| Compound | Symmetry | Method | Result |
|---|---|---|---|
| NiSc2N2 | I4/mmm | r2SCAN | size of the Sc NMR quadrupolar coupling CQ 19.2 MHz; highest-frequency Sc NQR line 4.11 MHz; electric field gradient (EFG) Vzz at nitrogen nuclei 1.90 ×10²¹ V/m²; asymmetry parameter of the electric field gradient at N 0.00; size of the N NMR quadrupolar coupling CQ 0.937 MHz; highest-frequency N NQR line 0.703 MHz |
| ordered Cu2Ga0.5Al0.5 | C2/m | r2SCAN | size of the Al NMR quadrupolar coupling CQ 2.48 MHz; highest-frequency Al NQR line 0.671 MHz |
| MgRh3B | Imm2 | r2SCAN | size of the B NMR quadrupolar coupling CQ 0.346 MHz; highest-frequency B NQR line 0.173 MHz |
| VNiB2 | Pnma | r2SCAN | size of the Ni NMR quadrupolar coupling CQ 9.23 MHz; highest-frequency Ni NQR line 4.86 MHz |
| ordered Rb0.25K0.75TlCl2 | R-3m | r2SCAN+rVV10 | size of the K NMR quadrupolar coupling CQ 0.285 MHz; highest-frequency K NQR line 0.148 MHz |
| Cs2AgRuCl6 | Fm-3m | r2SCAN+rVV10 | size of the Cl NMR quadrupolar coupling CQ 36.3 MHz; highest-frequency Cl NQR line 18.2 MHz |
| RbGdHgS3 | Cmcm | r2SCAN+rVV10 | size of the Gd NMR quadrupolar coupling CQ 232 MHz; highest-frequency Gd NQR line 119 MHz |
| CeNiGa | Pnma | r2SCAN | size of the Ga NMR quadrupolar coupling CQ 9.00 MHz; highest-frequency Ga NQR line 4.66 MHz |